Simulation summary

Compound & Space group & System & Theory & Remark & Result \\
\hline
reactant complex of the gas-phase ligand exchange Ru(C2H5)Cp(CO)2 + AlH3 → RuH(C2H5)(CO)2 + AlH2Cp & - & 2S+1 = 1 & ωB97X-D3(BJ) & - & r(Al–C) for the bond made in the reaction 3.09 Å; Mayer bond order (MBO) of the Al–C bond created during the reaction 0.08 \\
monoclinic HfO2 & P21/c & N on O's site next to Si on Hf's site, charge +2, spin 1/2, on the O site with 3 Hf at a mean 2.08 Å, about C1 symmetry, nucleus: O with 1 N at 1.36 Å and 2 Hf at 2.07 to 2.18 Å, 1.36 Å from the atom with the most spin & r2SCAN on HSE06 geometries & in a test radical the isotropic part was over 25% off the all-electron value & ¹⁷O A$_{iso}$ -29.5 MHz; b(¹⁷O) in A∥ = a + 2b -30.1 MHz \\
clean (100) surface of TiN & - & reaction RuCp2 → C10H9Ru* + H* (by C-H scission, on the surface's metal atoms; RuCp2 = bis(cyclopentadienyl)ruthenium) at a full inhibitor layer of butanethiol (bound by BuSH → C4H9S* + ½ H2; 5.6 per nm²), 1.78 nm² surface unit cell, gas-phase pressure of 10 Pa & transition-state theory on rev-vdW-DF2//r2SCAN+rVV10 & not checked against measurements; from a constrained structure, not a true saddle; the final products' energy is unknown; the inhibitors move aside, over an unknown barrier; the reference layer relaxed to a lower form; with estimated vibrations & log10 of the net rate per site in s⁻¹ at 150 °C, ignoring competing reactions -66.4; log10 of the net rate per site in s⁻¹ at 250 °C, ignoring competing reactions -53.7; log10 of the net rate per site in s⁻¹ at 350 °C, ignoring competing reactions -45.0 \\
β-Si3N4 & P63/m & interstitial O next to interstitial O, charge -2, on the N site with 3 Si at 1.73 to 1.74 Å & r²SCAN & - & average Bader charge of 2 N atoms 3.0 Å from the defect center -2.28 e; average Bader charge of 2 N atoms 3.1 Å from the defect center -2.29 e; atoms-in-molecules (AIM) charge of one silicon atom 3.1 Å from the defect's center 3.09 e; atoms-in-molecules (AIM) charge of one nitrogen atom 3.4 Å from the defect's center -2.30 e; atoms-in-molecules (AIM) charge of one silicon atom 3.6 Å from the defect's center 3.08 e; atoms-in-molecules (AIM) charge of one silicon atom 4.5 Å from the defect's center 3.09 e \\
H-terminated Si$_{0.5}$Ge$_{0.5}$(100)-(2×1) (one H per dimer atom) & - & reaction Ge-H* + SiHCl3 → Ge-Cl* + SiH2Cl2, A = 1.22 nm² per cell & r2SCAN+rVV10 & not checked against measurements; one random arrangement of the alloy & energy of the adsorbed products relative to the separated reactants -0.06 eV; ΔE$_{rxn}$ (separated reactants → separated products) 0.18 eV; gaseous product desorption energy 0.24 eV \\
ordered Hf$_{0.5}$Zr$_{0.5}$O$_{2}$ & #7 & defect pair of an Al-on-Hf substitution and a F-on-O substitution, chemically ordered alloy, most stable configuration at every charge state & HSE06 & the supercell may bias an open shell's anisotropy; a charge isn't stable at this strain; not checked against measurements & Fermi level above E$_{V}$ at which the stable charge state changes between 0 and -1, with -2% biaxial strain in the (001) plane 5.509 eV \\
gaseous B(PH3) & - & name: (phosphine)boron & PBE0-D3(BJ)//ωB97X-D3(BJ) & not checked against measurements & vertical electron detachment energy of the anion 1.08 eV \\
SF$_{4}$ adsorbed on silicon (100)-(2×1) terminated with one Cl per dimer atom & - & coverage 0.85 per nm², reacted: split into SF2 (unbound) and 2 × F (on Si), 2 S-F bonds opened & r2SCAN+rVV10 & not checked against measurements; other products may be lower & reactive adsorption energy from the gas (negative if exothermic) -2.54 eV \\
F on O's site in amorphous In-Ga-Zn oxide (In:Ga:Zn = 1:3:2) & - & mean over 4 sites with 1 Ga + 1 Zn around the defect's anion, Fermi level at the conduction band minimum, against ½F2 and ½O2 & HSE06 & a learned potential made the glass; not checked against measurements; some of its traps are shallow in r2SCAN, and may ionise in a larger cell & formation energy of the defect in the -1 charge state 0.64 eV \\
perovskite BaTiO3 & - & (110) film at +2% biaxial strain, space group Cm, pseudocubic axes a ≤ b, single domain at 0 K and fixed strain & LDA & the same calculation in r2SCAN+rVV10 missed its lab check; the cell is polar, so this may be a frozen ferroelectric's response & through-thickness large-signal dielectric constant κ for a ±1 MV/cm field swing 68.6; through-thickness polarization induced by a 1 MV/cm field (polarity with the weaker response) 5.98 μC/cm²; out-of-plane energy storage density at 1 MV/cm (stiffer polarity) 3.09 J/cm³ \\
planar fault with fault vector ≈ [0.63 -0.63 0.5] obtained by relaxing the 1/2[1 $\bar{1}$ 1](1 1 0) APB in CsCl-type RuAl & - & - & r²SCAN & it slid to another displacement vector as it relaxed & excess volume per area, ΔV/A 0.17 Å; minimum Al-Al distance 2.88 Å; nearest-neighbor Al-Ru distance (shortest) 2.53 Å; minimum Ru-Ru distance 2.63 Å \\
Si–H bond cleavage in the silicon cluster model Si(SiH$_{3}$)F$_{2}$-H by OH⁻ in aqueous solution & - & 3 extra explicit H2O, [etchant] = 1 M, associative pathway & PBE0-D3(BJ)/SMD//B3LYP-D4 & this method missed its lab check; the change with temperature is unreliable & log10 of the Eyring rate constant per bond (s⁻¹) at 80 °C and 1 M etchant 3.5 \\
gas-phase protolysis Si(CH3)3(N(CH3)2) + HI → SiI(CH3)3 + HN(CH3)2 & - & - & ωB97X-D3(BJ) & - & length of the new silicon–iodine bond in the first reaction product 2.45 Å; Mayer's bond order for the new silicon-iodine bond in the first-listed product 1.06; Hirshfeld charge q(Si) in the first product 0.35 e; H-N bond length in the second product (bond formed by the reaction) 1.01 Å; H–N Mayer bond order in the second product (new bond) 0.98 \\
interstitial O at the coincidence interface of B20 CoSi(001) with bcc Ta(110) & - & 1 solute per 1.15 nm², 6:15 surface unit cell match, twist angle 1°, Ta strain 2.7% and -3.2% & RPBE & the same calculation in r2SCAN missed its lab check; an idealized interface, with no sites tried inside the Ta; the interface was relaxed in a higher electronic state; the host has moments that may be an artifact; the conductor would break within itself first & change in ideal work of separation per segregant atom, Rice-Wang thermodynamic model, segregant on the Ta fracture surface (negative if embrittling) -1.33 eV \\
solid Pd(C8H8F6NO2)2 (C8H8F6NO2 has SMILES COCCN=C(C=C([O-])C(F)(F)F)C(F)(F)F) & - & P$\bar{1}$ molecular crystal, primitive cell of 2 formula units, disorder represented by an ordered model & rev-vdW-DF2 & - & mean Pd–O bond distance 1.995 Å; mean Pd–N bond distance 2.052 Å; intermolecular d$_{min}$(C···H) 2.73 Å; intermolecular d$_{min}$(F···H) 2.46 Å; nearest H–H distance between neighbouring molecules 2.22 Å; intermolecular d$_{min}$(Pd···C) 3.41 Å \\
ditantalum nitride (Ta$_{2}$N) & #164 & vacancies created by randomly removing Ta atoms, c = 6.1/100 per lattice site, or 9% relative to Ta sites only & GGA-PBEsol & - & density of states at the Fermi level 0.39 states/(eV atom) \\
atomic H adsorbed on bare β-Ga2O3(010) & - & coverage 0.73 per nm² & RPBE-D3//r2SCAN+rVV10 & not checked against measurements; a self-trapped state could be lower; the gap nearly closes, so it's sensitive to the cell and method; the surface is metastable, as it has a lower form & E$_{slab}$+ads − E$_{slab}$ − E$_{ads}$,free -2.57 eV; E$_{ads}$ (vs. ½ H$_{2}$) -0.28 eV \\
a-InGaZnO$_{4}$ at a low density of 5.24 g/cm³ & - & O atom (bonded to 1 Ga and 3 Zn; 3.78 Å from the defect) at interstitial H (charge +1; as a hydroxyl; nearest metals Zn at 2.5 Å, Zn at 2.6 Å, Zn at 2.6 Å, In at 2.7 Å and In at 3.2 Å) & r²SCAN & such values missed their lab check; a learned potential made the glass; includes a lasting rearrangement of the glass & ¹⁷O NMR quadrupolar coupling parameter C_Q 2.78 MHz; quadrupole asymmetry parameter η 0.88 \\
TaP & I41md & free-standing 2.28 nm thick (001) film, 16 atomic layers, unlike faces with the top one Ta-terminated, 300 K, current along the less conductive in-plane <100> axis & RPBE on rescaled r2SCAN geometries & not checked against measurements; functionals differ widely on its moments & ballistic electrical conductance per unit width with a rigid -0.2 eV shift of the Fermi level 10.5 G₀/nm; ballistic electrical conductance per unit width with a rigid -0.1 eV shift of the Fermi level 9.60 G₀/nm; ballistic electrical conductance per unit width with a rigid +0.1 eV shift of the Fermi level 6.61 G₀/nm; ballistic electrical conductance per unit width with a rigid +0.2 eV shift of the Fermi level 5.02 G₀/nm \\
amorphous In-Ga-Zn-O (In:Ga:Zn = 2:1:3) & - & O atom (bonded to 2 In and 2 Zn; 1.81 Å from the defect) at interstitial H (charge +1; as a hydroxyl; nearest metals Zn at 2.3 Å, In at 2.3 Å, Zn at 2.4 Å, Ga at 2.7 Å and Zn at 3.0 Å) & LAK on r2SCAN geometries & such values missed their lab check; a learned potential made the glass & ¹⁷O NMR quadrupolar coupling parameter C_Q -2.41 MHz \\
amorphous In-Ga-Zn-O (In:Ga:Zn = 3:1:2) & - & O atom (of a hydroxyl; neighbours Zn at 1.94 Å (which has 4 O), Zn at 2.11 Å (4 O), In at 2.30 Å (6 O); H at 0.975 Å; 0.98 Å from the defect) at interstitial H (charge +1; as a hydroxyl; nearest metals Zn at 2.3 Å, Zn at 2.5 Å, Zn at 2.5 Å, In at 2.6 Å and In at 2.7 Å), spectrum broadened by 1 eV, photon energies calibrated using the experimental ZnO peak & LAK with a full core hole on r2SCAN geometries & not checked against measurements; a learned potential made the glass & O K-edge absorption cross section at the 1st of 2 peaks 1.46 Mb; peak absorption cross section at the oxygen K edge (2nd peak out of 2) 0.96 Mb \\
amorphous In-Ga-Zn-O (In:Ga:Zn = 1:3:6) & - & O atom (neighbours Ga at 1.84 Å (which has 4 O), Ga at 1.87 Å (5 O), Zn at 1.92 Å (4 O)), defect-free, melt-quenched sample 4, broadened by 1 eV, energy scale aligned to the experimental peak of ZnO & r2SCAN with a full core hole & not checked against measurements; a learned potential made the glass & O K-edge absorption cross section at the 1st of 2 peaks 1.17 Mb; peak absorption cross section at the oxygen K edge (2nd peak out of 2) 0.36 Mb \\
CH$_{2}$CH* dissociation to CH$_{2}$C* + H* at the (110) surface of molybdenum & - & - & optB88-vdW//rev-vdW-DF2 & the same calculation in rev-vdW-DF2 missed its lab check & E$_{a}$ from the adsorbed reactant 0.69 eV \\
amorphous Al$_{2}$O$_{3}$ on an amorphous InGa$_{3}$Zn$_{2}$O$_{8}$ substrate & - & O atom (bonded to 2 Ga at 1.88 to 1.89 Å and 1 In at 2.07 Å; 1.1 Å into the amorphous InGa3Zn2O8 from the interface) in a stack & PBEsol ΔSCF on HSE06 geometries & atoms' shifts narrowly missed their lab check; one small model of the interface & O 1s binding energy shift relative to the average inside the amorphous InGa$_{3}$Zn$_{2}$O$_{8}$ -0.08 eV; initial-state O 1s core-level shift with respect to the average line position inside the a-InGa$_{3}$Zn$_{2}$O$_{8}$ -0.26 eV; core-hole screening contribution to the O 1s shift with respect to the average line in the interior of the amorphous InGa$_{3}$Zn$_{2}$O$_{8}$ 0.18 eV \\
amorphous In-Ga-Zn-O (In:Ga:Zn = 10:1:1) & - & O atom (bonded to 3 In; 3.25 Å from the defect) at an O vacancy (charge 0; the missing O was bonded to 2 In and 1 Ga; nearest metals Ga at 1.8 Å, In at 2.1 Å, In at 2.6 Å, In at 3.1 Å and In at 3.2 Å) & HSE06 on r2SCAN geometries & such values missed their lab check; a learned potential made the glass; it may ionize in a larger cell & ¹⁷O NMR quadrupolar coupling parameter C_Q 3.85 MHz \\
amorphous In-Ga-Zn-O (In:Ga:Zn = 4:2:3) & - & Zn atom (bonded to 4 O; 3.84 Å from the defect) at interstitial H (charge -1; as H on metal; nearest metals In at 1.9 Å, In at 1.9 Å, Ga at 2.8 Å, Ga at 2.9 Å and In at 3.2 Å) & r²SCAN & not checked against measurements; a learned potential made the glass; usually not the lowest form at this charge; without the cell's charged background, about 0.2 eV higher per unit of positive charge; with the core hole its sign may differ & initial-state chemical shift of the Zn 1s binding energy from its mean in the defect-free film -0.38 eV; initial-state Zn 1s core-level binding energy shift relative to the same atom in the defect-free structure 0.01 eV \\
Si$_{3}$Ge (P-4m2) at a substitutional Ga doping level of 1.5×10²¹/cm³ (12.5% of Ge positions) & - & neutral dopants arranged periodically in an ordered alloy, fixed undoped r2SCAN cell, without spin-orbit interaction & HSE06 on r2SCAN geometries & this method missed its lab check & theoretical energy gap change due to doping, between the band edges of host character -0.090 eV \\
cleavage of a bond to Cl in SiClN(C(CH$_{3}$)(NCH$_{3}$))(CH$_{3}$)* forming SiN(C(CH$_{3}$)(NCH$_{3}$))(CH$_{3}$)* and Cl* on NiSi(111) terminated by a mixed Ni/Si layer & - & - & harmonic transition-state theory on rev-vdW-DF2 & this method missed its lab check on barriers; the surface itself rearranges & log10 of the forward rate coefficient in s⁻¹ at 200 °C 11.5; log10 of the forward rate coefficient in s⁻¹ at 300 °C 11.9; log10 of the forward rate coefficient in s⁻¹ at 400 °C 12.1; log10 of the site-normalized backward rate constant in s⁻¹ at unit coverages, 300 °C 3.3 \\
the gas-phase reaction GeEt3 → GeEt2 + Et & - & - & a collision-limit estimate on CCSD(T)//PBE0-D3(BJ) & not checked against measurements & log10 of an upper bound on the high-pressure rate constant in s⁻¹ at 200 °C -1.2; log10 of an upper bound on the high-pressure rate constant in s⁻¹ at 300 °C 2.5; log10 of an upper bound on the high-pressure rate constant in s⁻¹ at 400 °C 5.0 \\
methyl-terminated amorphous SiO$_{2}$ (model SiOCH, 2.8 Si-CH$_{3}$ nm⁻² and 1.4 OH nm⁻²) with MoF$_{6}$ chemisorbed via O-H* + MoF$_{6}$ → O-MoF$_{5}$* + HF & - & H2 adsorbed, A = 1.45 nm² per cell & ωB97M-V//r2SCAN+rVV10 & not checked against measurements; one patch of a glass that a learned potential made; the slab may have a lower form & adsorption energy of the intact molecule, negative when bound -0.10 eV \\
Ge vacancy (V_Ge) near the interface of a coherent Si$_{0.75}$Ge$_{0.25}$ film on Si(001) & - & Si$_{0.75}$Ge$_{0.25}$ side of interface 1, depth 0.7 Å, 4 Si first neighbours & HSE06 & one site in one model; a nearby site is lower; a lower state of another sort isn't counted; this method missed its lab check & U_eff = E(q+1) + E(q−1) − 2E(q) at q = +1 0.00 eV \\
2Ga+1Al-backed N dangling-bond trap near Si$_{3}$N$_{4}$ on polar-face Al$_{0.25}$Ga$_{0.75}$N & - & 1.0 Å into the Al0.25Ga0.75N from interface 2, the N face, (000-1), of Al0.25Ga0.75N against Si3N4, total charge 0, reaction: N• + H2 → N-H + H & RPBE & one path at one site in one model; the bonds that change differ from those named; the released atom ends up bonded, not free; an end point may not be fully relaxed; the path dips below its start; not checked against measurements & initial-state energy on the reaction path, measured from the bare neutral dangling bond and isolated H$_{2}$ 0.78 eV \\